Relaxed structures from a DFT study of Sn on Si's site at the Si core of the basal 90° Shockley partial in SiC (P63mc)

They can include metastable forms and reference structures, such as a clean host or a free molecule. Learned potentials proposed many of the starting structures, and made any amorphous part.

The defect in the dipole's cell (C448Si447Sn), relaxed in r2SCAN:
896
Lattice="19.5304 -20.1947 -1.4829 17.7455 20.1947 1.5496 0 0 12.3107" pbc="T T T"
C 7.012 -2.978 -0.084
Si 5.335 -2.252 -0.105
C 19.105 -17.97 -0.037
Si 20.903 -17.346 -0.037
C 20.984 -15.452 -0.012
C 15.689 -15.425 -0.016
Si 17.463 -14.802 -0.01
Si 22.776 -14.827 -0.005
C 17.498 -12.909 0.012
C 22.814 -12.922 0.021
Si 15.736 -12.276 0.014
Si 21.04 -12.288 0.02
Si 26.388 -12.316 0.045
C 10.428 -10.413 0.025
C 15.734 -10.397 0.033
C 21.05 -10.393 0.04
Si 13.961 -9.778 0.034
Si 19.27 -9.762 0.041
Si 24.618 -9.75 0.049
C 8.647 -7.949 0.006
Si 10.419 -7.355 0.038
C 31.823 -5.322 0.028
Si 6.935 -4.851 -0.033
Si 28.182 -4.584 0.031
C 33.755 -2.814 -0.005
C 28.174 -2.608 -0.012
Si 31.993 -2.152 -0.018
C 26.399 -10.398 0.051
C 13.939 -7.9 0.052
C 19.246 -7.865 0.061
C 24.615 -7.834 0.065
C 29.978 -7.833 0.053
Si 15.693 -7.259 0.061
Si 21.018 -7.233 0.067
Si 26.401 -7.185 0.068
C 10.411 -5.506 0.062
C 15.64 -5.375 0.087
C 20.96 -5.342 0.09
C 26.387 -5.269 0.087
Si 12.137 -4.818 0.086
Si 17.387 -4.728 0.092
Si 22.726 -4.694 0.099
C 12.081 -2.933 0.134
C 17.27 -2.835 0.117
C 22.587 -2.8 0.142
Si 15.476 -2.219 0.127
Si 20.773 -2.187 0.129
C 20.563 -0.303 0.145
Si 18.76 0.324 0.133
Si 10.319 -2.406 0.157
Si 26.204 -2.074 0.168
C 15.25 -0.333 0.155
Si 13.424 0.279 0.2
Si 24.038 0.376 0.2
C 25.837 -0.209 0.307
C 9.895 -0.573 0.453
C 8.309 -0.557 1.1
C 29.62 -0.195 1.298
C 4.44 -2.875 1.446
Si 7.89 -2.39 1.441
Si 2.717 -2.213 1.448
C 2.934 -0.317 1.409
Si 4.761 0.293 1.363
Si 31.413 0.386 1.422
C 4.939 2.184 1.428
Si 6.778 2.768 1.437
Si 18.246 -17.333 1.504
C 23.657 -15.471 1.53
C 18.328 -15.442 1.525
Si 14.832 -14.777 1.527
Si 20.11 -14.813 1.53
C 14.856 -12.894 1.549
Si 7.766 -7.348 1.538
C 7.779 -5.493 1.521
C 31.006 -2.76 1.525
Si 34.681 -2.186 1.525
Si 29.212 -2.053 1.493
C 34.885 -0.292 1.486
Si 36.688 0.333 1.498
C 31.588 2.275 1.497
Si 33.361 2.881 1.51
Si 28.166 3.025 1.527
C 6.82 4.676 1.493
C 28.177 4.872 1.541
Si 29.948 5.453 1.538
C 12.208 9.775 1.55
Si 10.431 10.433 1.544
C 15.802 12.309 1.529
C 21.1 12.285 1.533
Si 17.586 12.932 1.526
Si 22.871 12.889 1.535
Si 12.247 12.97 1.528
C 17.648 14.824 1.504
C 22.909 14.765 1.51
Si 14.109 15.483 1.503
Si 19.438 15.453 1.499
C 19.56 17.35 1.467
Si 17.817 17.996 1.468
C 20.15 -12.914 1.554
C 25.488 -12.946 1.576
Si 13.09 -12.271 1.551
Si 18.382 -12.284 1.555
Si 23.712 -12.296 1.566
C 13.087 -10.405 1.568
C 18.386 -10.395 1.575
C 23.724 -10.391 1.583
Si 11.312 -9.805 1.567
Si 16.611 -9.765 1.577
Si 21.941 -9.756 1.583
Si 27.292 -9.751 1.594
C 11.3 -7.944 1.577
C 16.585 -7.876 1.597
C 21.926 -7.851 1.602
C 27.299 -7.825 1.601
Si 13.052 -7.297 1.593
Si 18.348 -7.244 1.603
Si 23.705 -7.21 1.607
Si 29.082 -7.175 1.588
C 13.016 -5.424 1.62
C 18.288 -5.356 1.627
C 23.662 -5.309 1.628
C 29.097 -5.239 1.573
Si 9.541 -4.916 1.602
Si 14.748 -4.752 1.63
Si 20.045 -4.715 1.634
Si 30.93 -4.662 1.56
Si 25.445 -4.645 1.634
C 10.508 2.085 1.649
C 21.244 2.232 1.65
C 26.428 2.399 1.644
Si 12.302 2.769 1.648
Si 17.696 2.838 1.643
Si 22.982 2.882 1.65
C 12.236 4.672 1.605
C 17.611 4.727 1.613
C 22.917 4.766 1.614
Si 8.626 5.286 1.561
Si 14.019 5.331 1.604
Si 19.376 5.367 1.61
Si 24.658 5.442 1.602
C 8.636 7.218 1.554
C 13.991 7.238 1.579
C 19.337 7.26 1.585
C 24.639 7.31 1.581
C 29.953 7.322 1.559
Si 12.204 7.862 1.569
Si 17.557 7.88 1.579
Si 22.866 7.9 1.582
Si 28.179 7.924 1.564
C 17.55 9.771 1.557
C 22.855 9.771 1.564
Si 15.777 10.407 1.55
Si 21.088 10.399 1.556
Si 26.397 10.383 1.567
C 9.557 -3.086 1.667
C 14.647 -2.859 1.663
C 19.917 -2.822 1.662
C 25.345 -2.744 1.692
Si 12.864 -2.26 1.682
Si 18.114 -2.202 1.66
Si 23.474 -2.156 1.675
C 17.911 -0.316 1.673
C 23.212 -0.276 1.726
Si 16.1 0.309 1.685
Si 21.411 0.34 1.686
C 15.934 2.202 1.652
C 12.573 -0.377 1.765
Si 10.703 0.186 1.892
Si 26.62 0.553 1.889
Si 7.492 0.208 2.747
Si 28.832 0.549 2.803
C 5.621 -0.359 2.873
C 19.105 -17.97 3.04
Si 20.903 -17.346 3.04
Si 6.935 -4.851 3.045
C 7.012 -2.978 2.993
Si 5.335 -2.253 2.973
C 32.239 -0.264 2.975
Si 2.076 0.322 2.956
Si 34.039 0.349 3.019
C 7.685 2.105 2.967
C 2.243 2.213 2.979
C 34.207 2.239 3.046
C 29.008 2.396 3.043
Si 4.057 2.826 2.975
Si 30.767 2.944 3.044
Si 5.93 5.332 3.033
C 14.983 14.839 3.044
C 20.292 14.808 3.043
Si 22.072 15.424 3.04
Si 16.784 15.465 3.039
C 16.905 17.363 3.014
C 20.984 -15.452 3.065
C 15.689 -15.425 3.062
Si 17.462 -14.802 3.068
Si 22.776 -14.827 3.072
C 17.498 -12.909 3.09
C 22.814 -12.922 3.099
Si 15.735 -12.276 3.091
Si 21.041 -12.287 3.097
Si 26.388 -12.316 3.122
C 10.428 -10.413 3.102
C 15.734 -10.397 3.111
C 21.051 -10.392 3.117
C 26.398 -10.4 3.128
Si 13.961 -9.778 3.111
Si 19.27 -9.761 3.118
Si 24.618 -9.749 3.126
C 8.647 -7.949 3.083
C 13.938 -7.9 3.13
C 19.247 -7.864 3.139
C 24.615 -7.832 3.142
C 29.976 -7.829 3.126
Si 10.419 -7.355 3.116
Si 15.693 -7.259 3.139
Si 21.019 -7.231 3.144
Si 26.401 -7.182 3.142
C 10.411 -5.506 3.14
C 31.818 -5.319 3.101
Si 28.182 -4.578 3.11
C 33.743 -2.812 3.067
C 28.172 -2.603 3.074
Si 31.973 -2.151 3.051
Si 9.543 2.692 3.139
C 9.527 4.626 3.118
C 14.933 4.71 3.15
C 25.542 4.838 3.139
C 30.811 4.817 3.072
Si 11.319 5.296 3.133
Si 16.707 5.354 3.146
Si 22.026 5.385 3.148
Si 27.298 5.469 3.092
C 11.31 7.219 3.11
C 16.67 7.252 3.121
C 21.993 7.271 3.124
C 27.293 7.33 3.101
Si 9.53 7.863 3.094
Si 14.884 7.872 3.115
Si 20.217 7.886 3.12
Si 25.518 7.918 3.115
C 9.537 9.785 3.082
C 14.883 9.771 3.093
C 20.207 9.769 3.099
C 25.51 9.778 3.107
Si 13.106 10.414 3.086
Si 18.438 10.404 3.092
Si 23.737 10.389 3.099
C 13.131 12.325 3.069
C 18.459 12.3 3.069
C 23.739 12.262 3.079
Si 14.924 12.943 3.064
Si 20.235 12.92 3.067
C 15.639 -5.376 3.164
C 20.963 -5.339 3.166
C 26.385 -5.261 3.156
Si 12.137 -4.818 3.163
Si 17.386 -4.728 3.17
Si 22.732 -4.692 3.173
C 12.081 -2.933 3.212
C 17.266 -2.836 3.195
C 22.608 -2.799 3.205
Si 10.319 -2.407 3.235
Si 15.474 -2.219 3.204
Si 20.781 -2.187 3.2
Si 26.223 -2.071 3.21
C 15.249 -0.334 3.232
C 20.568 -0.303 3.22
Si 18.762 0.323 3.209
C 13.242 2.171 3.2
C 18.601 2.216 3.186
C 23.863 2.264 3.194
Si 15.016 2.818 3.185
Si 20.352 2.853 3.183
Si 25.567 2.976 3.18
C 20.272 4.739 3.153
Si 13.423 0.279 3.277
Si 24.043 0.373 3.278
C 25.84 -0.214 3.385
C 9.895 -0.573 3.53
C 8.309 -0.557 4.178
C 29.62 -0.195 4.379
Si 4.761 0.293 4.44
C 4.44 -2.875 4.524
Si 7.89 -2.39 4.519
Si 2.717 -2.213 4.526
C 2.934 -0.318 4.486
Si 31.413 0.385 4.5
C 4.939 2.184 4.505
Si 6.778 2.768 4.515
C 19.561 17.35 4.545
Si 17.819 17.996 4.545
C 18.012 19.892 4.518
Si 18.247 -17.333 4.582
C 23.657 -15.471 4.607
C 18.329 -15.442 4.603
Si 14.833 -14.777 4.604
Si 20.11 -14.813 4.608
C 14.856 -12.894 4.627
C 20.15 -12.914 4.631
Si 13.091 -12.27 4.629
Si 18.382 -12.284 4.632
Si 23.712 -12.296 4.644
C 13.087 -10.405 4.646
Si 11.312 -9.805 4.644
Si 7.766 -7.348 4.616
C 7.779 -5.493 4.599
C 29.097 -5.24 4.649
Si 30.93 -4.663 4.636
C 31.007 -2.761 4.603
Si 34.681 -2.186 4.596
Si 29.213 -2.054 4.573
C 34.886 -0.292 4.562
Si 36.688 0.333 4.574
C 31.587 2.274 4.575
Si 33.361 2.881 4.587
Si 28.166 3.022 4.605
C 6.82 4.676 4.571
C 28.177 4.87 4.62
Si 8.626 5.286 4.638
Si 29.947 5.452 4.616
C 8.635 7.217 4.632
C 29.953 7.321 4.637
Si 12.204 7.862 4.647
Si 28.179 7.924 4.641
C 12.207 9.775 4.627
C 17.551 9.771 4.634
C 22.855 9.77 4.641
Si 10.431 10.435 4.62
Si 15.777 10.406 4.628
Si 21.088 10.399 4.634
Si 26.397 10.383 4.644
C 15.803 12.308 4.606
C 21.1 12.285 4.611
Si 17.587 12.931 4.603
Si 22.871 12.889 4.612
Si 12.246 12.972 4.603
C 17.649 14.824 4.581
C 22.909 14.765 4.588
Si 14.105 15.484 4.577
Si 19.439 15.453 4.577
C 25.488 -12.946 4.654
C 18.386 -10.395 4.652
C 23.724 -10.391 4.66
Si 16.611 -9.765 4.654
Si 21.941 -9.756 4.66
Si 27.292 -9.752 4.67
C 11.3 -7.944 4.655
C 16.585 -7.876 4.674
C 21.926 -7.852 4.68
C 27.299 -7.826 4.675
Si 13.052 -7.297 4.671
Si 18.348 -7.244 4.681
Si 23.705 -7.211 4.684
Si 29.083 -7.176 4.663
C 13.016 -5.424 4.698
C 18.288 -5.357 4.704
C 23.662 -5.31 4.705
Si 9.541 -4.916 4.68
Si 14.748 -4.752 4.708
Si 20.046 -4.715 4.709
Si 25.445 -4.648 4.702
C 9.557 -3.086 4.745
C 14.646 -2.859 4.741
C 19.918 -2.822 4.732
C 25.346 -2.746 4.721
Si 18.114 -2.202 4.734
Si 23.475 -2.157 4.745
C 17.912 -0.316 4.749
C 10.508 2.085 4.726
C 15.934 2.202 4.729
C 21.245 2.231 4.726
C 26.429 2.394 4.72
Si 12.302 2.769 4.726
Si 17.696 2.838 4.72
Si 22.982 2.881 4.726
C 12.236 4.672 4.682
C 17.611 4.727 4.69
C 22.917 4.765 4.69
Si 14.019 5.331 4.682
Si 19.376 5.367 4.687
Si 24.659 5.439 4.675
C 13.991 7.239 4.657
C 19.337 7.259 4.662
C 24.64 7.308 4.656
Si 17.557 7.88 4.657
Si 22.866 7.899 4.658
Si 12.864 -2.26 4.761
C 12.573 -0.377 4.843
C 23.212 -0.277 4.801
Si 16.1 0.309 4.762
Si 21.411 0.339 4.762
Si 10.703 0.186 4.97
Si 26.619 0.549 4.97
Si 7.492 0.208 5.824
Si 28.834 0.546 5.886
C 5.621 -0.359 5.951
C 32.246 -0.264 6.05
Si 2.076 0.321 6.034
C 7.685 2.105 6.045
C 19.105 -17.97 6.118
Si 20.903 -17.346 6.118
C 20.984 -15.452 6.143
C 15.689 -15.425 6.139
Si 17.463 -14.802 6.145
Si 6.935 -4.851 6.123
C 7.012 -2.978 6.071
C 33.755 -2.814 6.138
Si 5.335 -2.253 6.051
Si 31.993 -2.154 6.12
Si 34.042 0.349 6.095
C 2.242 2.213 6.057
C 34.207 2.239 6.123
C 29.009 2.395 6.122
Si 4.056 2.826 6.052
Si 30.768 2.943 6.122
C 30.812 4.817 6.15
Si 5.93 5.332 6.111
C 13.131 12.325 6.143
C 18.459 12.3 6.146
Si 14.924 12.942 6.14
Si 20.235 12.92 6.145
C 14.983 14.838 6.118
C 20.292 14.808 6.121
Si 22.072 15.424 6.118
Si 16.784 15.465 6.115
C 16.905 17.362 6.087
Si 22.776 -14.827 6.15
C 17.498 -12.909 6.167
C 22.814 -12.922 6.177
Si 15.735 -12.276 6.169
Si 21.04 -12.288 6.175
Si 26.388 -12.316 6.2
C 10.428 -10.413 6.18
C 15.734 -10.397 6.188
C 21.05 -10.393 6.194
C 26.399 -10.398 6.206
Si 13.961 -9.778 6.189
Si 19.27 -9.762 6.196
Si 24.618 -9.751 6.203
C 8.647 -7.949 6.161
C 13.939 -7.9 6.207
C 19.246 -7.866 6.216
C 24.614 -7.835 6.219
C 29.978 -7.835 6.2
Si 10.419 -7.355 6.194
Si 15.693 -7.259 6.216
Si 21.017 -7.234 6.222
Si 26.401 -7.187 6.215
C 10.411 -5.506 6.218
C 15.64 -5.375 6.242
C 20.96 -5.343 6.243
C 26.387 -5.273 6.224
C 31.823 -5.324 6.174
Si 12.137 -4.818 6.241
Si 17.387 -4.728 6.247
Si 22.727 -4.696 6.249
Si 28.183 -4.586 6.188
C 28.177 -2.609 6.157
Si 9.543 2.692 6.217
C 9.527 4.626 6.196
C 14.933 4.71 6.227
C 20.272 4.74 6.23
C 25.541 4.844 6.213
Si 11.319 5.295 6.211
Si 16.707 5.353 6.224
Si 22.026 5.388 6.224
Si 27.299 5.471 6.169
C 11.31 7.218 6.188
C 16.67 7.252 6.199
C 21.993 7.273 6.2
C 27.293 7.331 6.178
Si 9.53 7.862 6.171
Si 14.884 7.872 6.192
Si 20.217 7.886 6.197
Si 25.518 7.917 6.191
C 9.538 9.784 6.158
C 14.883 9.771 6.17
C 20.207 9.769 6.176
C 25.51 9.777 6.184
Si 13.107 10.413 6.163
Si 18.438 10.404 6.17
Si 23.737 10.389 6.177
C 23.739 12.262 6.157
C 12.081 -2.933 6.289
C 17.27 -2.835 6.273
C 22.59 -2.801 6.269
Si 10.319 -2.407 6.312
Si 15.476 -2.219 6.282
Si 20.774 -2.188 6.27
Si 26.208 -2.08 6.251
C 15.25 -0.334 6.31
C 20.566 -0.303 6.295
Si 18.762 0.324 6.286
C 13.242 2.171 6.278
C 18.6 2.216 6.262
C 23.863 2.268 6.272
Si 15.016 2.818 6.263
Si 20.351 2.853 6.259
Si 25.565 2.985 6.252
Si 13.424 0.279 6.355
Si 24.038 0.374 6.355
C 25.832 -0.215 6.465
C 9.895 -0.573 6.608
C 8.309 -0.557 7.256
C 29.635 -0.2 7.455
Si 4.761 0.293 7.518
C 4.44 -2.874 7.602
Si 7.89 -2.39 7.597
Si 2.717 -2.213 7.604
Si 29.276 -2.067 7.63
C 2.934 -0.317 7.564
C 34.885 -0.292 7.64
Si 31.421 0.385 7.577
C 4.939 2.184 7.583
Si 6.778 2.768 7.592
C 6.82 4.676 7.648
C 19.56 17.35 7.622
Si 17.817 17.996 7.622
C 18.011 19.892 7.595
Si 18.247 -17.333 7.659
C 23.657 -15.471 7.685
C 18.329 -15.442 7.681
Si 14.833 -14.777 7.682
Si 20.11 -14.813 7.685
C 14.856 -12.894 7.704
C 20.15 -12.914 7.709
C 25.488 -12.946 7.731
Si 13.092 -12.269 7.706
Si 18.382 -12.284 7.71
Si 23.712 -12.296 7.722
C 13.087 -10.404 7.724
C 18.386 -10.395 7.73
C 23.724 -10.391 7.738
Si 11.312 -9.804 7.722
Si 16.611 -9.765 7.732
Si 21.939 -9.759 7.738
Si 27.291 -9.749 7.749
C 11.3 -7.943 7.733
Si 7.766 -7.348 7.694
Si 13.052 -7.297 7.748
Si 29.087 -7.185 7.736
C 7.779 -5.493 7.676
C 29.111 -5.261 7.717
Si 30.942 -4.669 7.709
C 25.262 -2.809 7.679
C 31.046 -2.769 7.664
Si 34.681 -2.186 7.675
Si 36.688 0.333 7.652
C 31.588 2.274 7.653
Si 33.362 2.882 7.665
Si 28.168 3.032 7.68
C 28.18 4.877 7.697
Si 8.626 5.286 7.716
Si 29.949 5.455 7.694
C 8.636 7.218 7.71
C 13.992 7.238 7.734
C 19.338 7.259 7.74
C 24.64 7.308 7.734
C 29.954 7.323 7.715
Si 12.204 7.862 7.725
Si 17.557 7.88 7.735
Si 22.866 7.899 7.736
Si 28.179 7.925 7.718
C 12.208 9.775 7.704
C 17.551 9.771 7.712
C 22.855 9.77 7.718
Si 10.432 10.432 7.695
Si 15.777 10.406 7.705
Si 21.088 10.399 7.712
Si 26.396 10.383 7.722
C 15.802 12.308 7.683
C 21.1 12.285 7.689
Si 17.586 12.931 7.681
Si 22.871 12.889 7.69
Si 12.247 12.969 7.678
C 17.648 14.824 7.658
C 22.909 14.765 7.666
Si 14.109 15.482 7.652
Si 19.438 15.453 7.654
C 16.585 -7.876 7.752
C 21.921 -7.858 7.757
C 27.298 -7.82 7.755
Si 18.348 -7.244 7.758
Si 23.699 -7.22 7.761
C 13.016 -5.424 7.776
C 18.289 -5.356 7.782
C 23.65 -5.329 7.781
Si 9.541 -4.916 7.758
Si 14.749 -4.752 7.786
Si 20.047 -4.715 7.788
Si 25.427 -4.673 7.756
C 9.556 -3.086 7.822
C 14.647 -2.859 7.819
C 19.925 -2.821 7.812
Si 12.865 -2.26 7.838
Si 18.118 -2.201 7.813
Si 23.455 -2.164 7.804
C 17.913 -0.316 7.827
Si 16.101 0.309 7.84
Si 21.408 0.339 7.838
C 10.508 2.085 7.804
C 15.934 2.202 7.807
C 21.242 2.232 7.803
C 26.43 2.424 7.788
Si 12.302 2.769 7.804
Si 17.697 2.838 7.797
Si 22.977 2.89 7.801
C 12.236 4.672 7.76
C 17.612 4.727 7.768
C 22.915 4.772 7.766
Si 14.019 5.331 7.76
Si 19.376 5.367 7.764
Si 24.659 5.44 7.753
C 12.574 -0.377 7.921
C 23.209 -0.276 7.88
Si 10.703 0.186 8.048
Si 26.613 0.591 8.033
Si 7.492 0.208 8.902
C 5.621 -0.359 9.029
Si 28.835 0.542 8.953
C 7.012 -2.978 9.149
Si 5.335 -2.252 9.128
C 32.245 -0.265 9.131
Si 2.076 0.322 9.111
C 7.685 2.105 9.122
C 2.242 2.213 9.135
Si 4.056 2.826 9.13
C 19.105 -17.97 9.196
Si 20.903 -17.346 9.196
C 20.984 -15.452 9.221
C 15.689 -15.425 9.217
Si 17.463 -14.802 9.223
Si 22.776 -14.827 9.228
C 17.498 -12.909 9.245
Si 15.736 -12.276 9.247
C 8.647 -7.949 9.239
Si 6.935 -4.851 9.2
C 33.754 -2.814 9.222
C 28.394 -2.684 9.215
Si 31.991 -2.154 9.205
Si 34.042 0.348 9.175
C 34.208 2.239 9.201
C 29.004 2.393 9.199
Si 30.766 2.942 9.2
C 30.811 4.816 9.227
Si 5.93 5.332 9.188
Si 27.299 5.473 9.247
Si 9.53 7.864 9.249
C 9.537 9.786 9.237
C 14.883 9.771 9.248
Si 13.106 10.414 9.241
Si 18.438 10.404 9.247
C 13.13 12.325 9.222
C 18.458 12.3 9.224
C 23.739 12.262 9.234
Si 14.923 12.943 9.218
Si 20.235 12.92 9.223
C 14.982 14.839 9.197
C 20.291 14.808 9.198
Si 22.072 15.424 9.195
Si 16.784 15.465 9.193
C 16.905 17.363 9.166
C 22.814 -12.922 9.255
Si 21.04 -12.289 9.253
Si 26.388 -12.316 9.278
C 10.428 -10.412 9.258
C 15.734 -10.397 9.266
C 21.049 -10.395 9.273
C 26.399 -10.398 9.284
Si 13.962 -9.778 9.267
Si 19.27 -9.762 9.274
Si 24.619 -9.749 9.282
C 13.939 -7.9 9.285
C 19.246 -7.865 9.294
C 24.616 -7.831 9.297
C 29.977 -7.832 9.282
Si 10.419 -7.355 9.271
Si 15.693 -7.259 9.294
Si 21.017 -7.234 9.3
Si 26.4 -7.172 9.298
C 10.411 -5.506 9.295
C 15.641 -5.375 9.32
C 20.961 -5.342 9.322
C 31.822 -5.321 9.257
C 26.387 -5.234 9.311
Si 12.137 -4.818 9.319
Si 17.387 -4.728 9.325
Si 22.732 -4.7 9.329
Si 28.23 -4.614 9.262
C 18.6 2.216 9.341
C 23.847 2.29 9.349
Si 9.543 2.692 9.294
Si 15.016 2.818 9.341
Si 20.351 2.853 9.338
Si 25.563 2.984 9.337
C 9.527 4.626 9.274
C 14.934 4.71 9.305
C 20.272 4.74 9.308
C 25.541 4.845 9.294
Si 11.319 5.296 9.289
Si 16.707 5.354 9.302
Si 22.026 5.388 9.303
C 11.31 7.219 9.265
C 16.67 7.252 9.277
C 21.993 7.273 9.279
C 27.293 7.333 9.256
Si 14.884 7.872 9.27
Si 20.218 7.886 9.275
Si 25.518 7.918 9.269
C 20.206 9.77 9.254
C 25.51 9.778 9.262
Si 23.737 10.389 9.255
C 12.082 -2.933 9.367
C 17.271 -2.835 9.35
C 22.615 -2.803 9.36
Si 10.319 -2.407 9.39
Si 15.476 -2.219 9.36
Si 20.784 -2.188 9.354
Sn 26.313 -2.074 9.36
C 15.25 -0.333 9.387
C 20.567 -0.302 9.375
Si 13.424 0.279 9.433
Si 18.762 0.323 9.365
Si 24.007 0.41 9.438
C 13.243 2.171 9.355
C 25.803 -0.026 9.559
C 9.895 -0.573 9.686
C 8.309 -0.557 10.333
C 29.624 -0.199 10.535
C 2.933 -0.317 10.642
Si 4.761 0.293 10.596
Si 18.247 -17.333 10.737
C 4.439 -2.874 10.679
Si 7.89 -2.39 10.674
Si 2.717 -2.213 10.681
Si 29.279 -2.064 10.743
C 34.886 -0.292 10.719
Si 36.688 0.333 10.731
Si 31.416 0.385 10.656
C 4.939 2.184 10.661
C 31.588 2.274 10.73
Si 6.778 2.768 10.67
Si 33.362 2.881 10.742
C 6.82 4.676 10.726
C 17.648 14.824 10.736
C 22.909 14.765 10.743
Si 14.109 15.483 10.733
Si 19.438 15.453 10.732
C 19.559 17.35 10.7
Si 17.817 17.996 10.7
C 18.011 19.892 10.673
C 23.657 -15.471 10.763
C 18.328 -15.442 10.758
Si 14.833 -14.776 10.76
Si 20.11 -14.813 10.763
C 14.856 -12.894 10.782
C 20.15 -12.914 10.787
C 25.488 -12.946 10.809
Si 13.091 -12.27 10.784
Si 18.382 -12.284 10.788
Si 23.712 -12.296 10.799
C 13.087 -10.404 10.801
C 18.386 -10.395 10.808
C 23.724 -10.39 10.816
Si 11.312 -9.805 10.8
Si 16.611 -9.765 10.809
Si 21.939 -9.758 10.816
Si 27.291 -9.749 10.825
C 11.3 -7.943 10.811
C 16.585 -7.876 10.83
C 21.922 -7.857 10.835
C 27.298 -7.819 10.833
Si 7.766 -7.348 10.771
Si 13.052 -7.297 10.826
Si 18.348 -7.244 10.836
Si 23.7 -7.218 10.84
Si 29.087 -7.183 10.824
C 7.779 -5.493 10.754
C 29.109 -5.256 10.815
Si 9.541 -4.916 10.835
Si 30.942 -4.668 10.798
C 31.047 -2.767 10.773
Si 34.681 -2.186 10.757
Si 28.168 3.035 10.763
C 12.236 4.672 10.838
C 17.612 4.727 10.846
C 22.915 4.773 10.849
C 28.181 4.88 10.774
Si 8.626 5.287 10.794
Si 14.019 5.331 10.837
Si 19.376 5.367 10.843
Si 24.659 5.441 10.833
Si 29.95 5.456 10.772
C 8.636 7.218 10.787
C 13.991 7.238 10.812
C 19.338 7.26 10.818
C 24.64 7.309 10.813
C 29.955 7.324 10.792
Si 12.204 7.862 10.802
Si 17.557 7.88 10.812
Si 22.866 7.899 10.814
Si 28.179 7.925 10.796
C 12.208 9.775 10.782
C 17.55 9.771 10.79
C 22.855 9.77 10.796
Si 10.432 10.434 10.775
Si 15.777 10.407 10.783
Si 21.088 10.399 10.789
Si 26.396 10.383 10.8
C 15.802 12.309 10.761
C 21.1 12.285 10.766
Si 17.586 12.932 10.759
Si 22.871 12.889 10.768
Si 12.246 12.97 10.759
C 13.016 -5.424 10.853
C 18.289 -5.356 10.86
C 23.651 -5.325 10.862
Si 14.749 -4.752 10.863
Si 20.047 -4.715 10.866
Si 25.425 -4.663 10.889
C 9.557 -3.086 10.9
C 14.647 -2.859 10.896
C 19.925 -2.821 10.891
Si 12.864 -2.26 10.916
Si 18.118 -2.201 10.89
Si 23.449 -2.16 10.926
C 17.913 -0.316 10.905
Si 16.101 0.309 10.917
Si 21.404 0.34 10.922
C 10.508 2.085 10.882
C 15.934 2.202 10.885
C 21.241 2.233 10.884
C 26.429 2.44 10.892
Si 12.302 2.769 10.881
Si 17.697 2.838 10.875
Si 22.976 2.892 10.885
C 25.254 -2.795 11.043
C 12.574 -0.377 10.998
C 23.201 -0.276 10.962
Si 10.703 0.186 11.125
Si 26.611 0.605 11.141
Si 7.493 0.208 11.98
Si 28.832 0.554 12.035
C 5.621 -0.359 12.106
C 32.243 -0.263 12.209
Si 2.076 0.322 12.189
C 7.685 2.105 12.2
C 2.242 2.213 12.213
Si 4.057 2.826 12.208
C 16.904 17.363 12.245
Si 34.041 0.349 12.253
C 34.207 2.239 12.279
C 29.011 2.4 12.276
Si 30.769 2.945 12.277
C 30.813 4.819 12.305
Si 5.93 5.332 12.266
Si 27.298 5.473 12.326
C 11.31 7.219 12.343
C 27.294 7.332 12.334
Si 9.53 7.864 12.327
Si 14.884 7.872 12.348
Si 25.518 7.918 12.348
C 9.537 9.787 12.315
C 14.883 9.771 12.326
C 20.206 9.77 12.332
C 25.51 9.777 12.34
Si 13.106 10.414 12.319
Si 18.438 10.405 12.325
Si 23.737 10.389 12.332
C 13.13 12.326 12.301
C 18.458 12.3 12.302
C 23.739 12.262 12.312
Si 14.923 12.943 12.297
Si 20.235 12.92 12.3
C 14.982 14.839 12.276
C 20.291 14.808 12.276
Si 22.072 15.424 12.273
Si 16.784 15.465 12.272
C 13.242 2.171 12.433
C 18.599 2.216 12.419
C 23.863 2.269 12.426
Si 9.543 2.692 12.372
Si 15.016 2.818 12.418
Si 20.351 2.854 12.417
Si 25.562 2.994 12.421
C 9.527 4.626 12.351
C 14.933 4.71 12.383
C 20.272 4.74 12.387
C 25.538 4.851 12.377
Si 11.319 5.296 12.366
Si 16.707 5.354 12.379
Si 22.026 5.389 12.383
C 16.67 7.252 12.354
C 21.993 7.273 12.358
Si 20.217 7.886 12.353
C 18.011 19.892 13.752
